compound  method  remark  E_ads (vs. isolated atom, negative = bound) [eV]
single adsorbed Cu atom on Cu(100) surface-alloyed with Pd to 25% of the top layer  PBEsol  the same calculation in r2SCAN+rVV10 missed its lab check on metal adatoms; the added element's arrangement is assumed  -3.373